Simulation summary

[r2SCAN] EuPd2Si2 (space group No. 139), (001)-oriented surface, outermost layer half a plane of Eu, subsurface Si: outer atoms move out from slab middle (Eu) = -0.15 Å
[r²SCAN+rVV10] Cu2HgSnTe2Se2 (space group No. 5), (001)-oriented surface, outermost layer half a plane of Hg, subsurface Te: outer atoms move out from slab middle (Hg) = -1.20 Å
[r2SCAN] B-Ta2O5 (space group C2/c), (20-1) surface, ending in O over O (out of 3 O), Ta, O, 2 O (out of 3 O) and Ta: outer atoms move out from slab middle (O) = -2.49 Å
[r²SCAN+U] calcium-ferrite-type CaCr2O4, (101)-oriented surface, outermost layer O, subsurface O and Cr: outer atoms move out from slab middle (O) = -0.22 Å
[r2SCAN] Rh5Ga2As (space group No. 55), (201)-oriented surface, outermost layer RhGa, subsurface Rh: outer atoms move out from slab middle (Ga) = 0.03 Å, outer atoms move out from slab middle (Rh) = -0.16 Å
[r2SCAN] α-Zr2N2S, (0001)-oriented surface, outermost layer half a plane of S, subsurface Zr: outer atoms move out from slab middle (S) = -0.19 Å
[r2SCAN] RhGa3 (space group Cmcm), (111) surface, ending in Ga over Ga and Ga: outer atoms move out from slab middle (Ga) = -0.07 Å
[r2SCAN] AgPS (space group No. 62), (011)-oriented surface, outermost layer Ag, subsurface P: outer atoms move out from slab middle (Ag) = -0.56 Å
[r2SCAN] MgPdO3 (space group No. 161), (11-20)-oriented surface, outermost layer O, subsurface 2 O: outer atoms move out from slab middle (O) = -0.06 Å
[r2SCAN] LiYbCu2P2 (space group No. 164), (10-10)-oriented surface, outermost layer half a plane of LiYb, subsurface CuP: outer atoms move out from slab middle (Li) = -0.34 Å, outer atoms move out from slab middle (Yb) = -0.23 Å
[r2SCAN] NdCuIn (space group No. 189), (10-10)-oriented surface, outermost layer Nd, subsurface Cu: outer atoms move out from slab middle (Nd) = -0.18 Å
[r2SCAN] V4Co5Sb5 (space group No. 82), (110)-oriented surface, outermost layer half a plane of Sb, subsurface Co: outer atoms move out from slab middle (Sb) = -0.06 Å